HSE gives a pair made of substitutional S and substitutional S in cubic diamond (carbon) (charge +1, spin 1/2, about C2h symmetry, nucleus: C with 4 C at 1.54 to 1.58 Å, 2.62 Å from the atom with the most spin, mean of 4 alike) an isotropic HFCC for ¹³C of 7.87 MHz, a dipolar ¹³C hyperfine coupling constant T (A∥ = a_iso + 2T) of 0.54 MHz, a local spin population from Voronoi analysis of 0.002 electrons, a l = 0 projected spin population in the atom's PAW sphere of 0.001 electrons and a net p-electron spin within the atom's projector augmented-wave sphere of -0.001 electrons.

HSE gives Mo on Si's site in 4H-SiC (P63mc) (4H polytype, charge +1, spin 1/2, on the quasi-cubic site of Si, about Cs symmetry, nucleus: C with 3 Si at 1.89 to 1.91 Å and 1 Mo at 2.01 Å, 2.01 Å from the atom with the most spin) an isotropic HFCC for ¹³C of -15.4 MHz, a dipolar ¹³C hyperfine coupling constant T (A∥ = a_iso + 2T) of 1.94 MHz, a local spin population from Voronoi analysis of 0.018 electrons, a l = 0 projected spin population in the atom's PAW sphere of -0.002 electrons and a net p-electron spin within the atom's projector augmented-wave sphere of -0.007 electrons.